{"compound": "Sn3C2Ge", "space_group": "P3m1", "system": "Cu_i (q = 0) defect, 24-atom cell", "method": "SCAN", "near-Fermi-level density of states (DOS, window half-width ≈ 0.4 eV) [states/eV per atom]": 0.209}
{"compound": "Hf3SSe4Te", "space_group": "P3m1", "method": "DFT-LDA", "near-Fermi-level density of states (DOS, window half-width ≈ 0.4 eV) [states/eV per atom]": 0.163}
{"compound": "Ta5NbC6", "space_group": "Pmmm", "method": "DFT-LDA", "remark": "doubtful", "near-Fermi-level density of states (DOS, window half-width ≈ 0.4 eV) [states/eV per atom]": 0.315}
{"compound": "HfTaNbC3", "space_group": "P3m1", "system": "Vac_C (q = 0) defect (next to 3 Hf and 3 Ta), 24-atom cell", "method": "LAK", "near-Fermi-level density of states (DOS, window half-width ≈ 0.4 eV) [states/eV per atom]": 0.292}
{"compound": "Ga5As2Sb3", "space_group": "R3m", "method": "r²SCAN", "near-Fermi-level density of states (DOS, window half-width ≈ 0.4 eV) [states/eV per atom]": 0.038}
{"compound": "Rh2CuAl", "space_group": "Pmm2", "method": "r²SCAN", "near-Fermi-level density of states (DOS, window half-width ≈ 0.4 eV) [states/eV per atom]": 0.811}
{"compound": "IrAl3", "space_group": "Pm-3m", "system": "Ni substituting for Ir, 1 in 8", "method": "PW91", "near-Fermi-level density of states (DOS, window half-width ≈ 0.4 eV) [states/eV per atom]": 0.296}
{"compound": "Ga2PN", "space_group": "P3m1", "method": "GGA-PBE", "near-Fermi-level density of states (DOS, window half-width ≈ 0.4 eV) [states/eV per atom]": 0.076}
{"compound": "TaNbC2", "space_group": "R-3m", "system": "Vac_C (q = 0) defect, 28-atom cell", "method": "GGA-PBE", "near-Fermi-level density of states (DOS, window half-width ≈ 0.4 eV) [states/eV per atom]": 0.366}
{"compound": "Ru2RhNiAl4", "space_group": "R-3m", "system": "Rh_Ru (q = 0) defect, 32-atom cell", "method": "GGA-PBE", "near-Fermi-level density of states (DOS, window half-width ≈ 0.4 eV) [states/eV per atom]": 0.230}
{"compound": "Cd2SSe", "space_group": "R-3m", "system": "Vac_S (q = 0) defect, 28-atom cell", "method": "vdW-DF2", "near-Fermi-level density of states (DOS, window half-width ≈ 0.4 eV) [states/eV per atom]": 0.119}
{"compound": "Zr6CN5", "space_group": "P-3m1", "system": "C_i (q = 0) defect, 36-atom cell", "method": "r²SCAN", "near-Fermi-level density of states (DOS, window half-width ≈ 0.4 eV) [states/eV per atom]": 0.275}